Computed values

crystal  space group  system  method  remark  substitution energy E_sub [eV]
BaSrF2Cl2  Imma  point defect I_Cl (9-fold site), sublattice concentration 1/8  LDA  doubtful: it includes the strain energy of another functional's geometry  1.51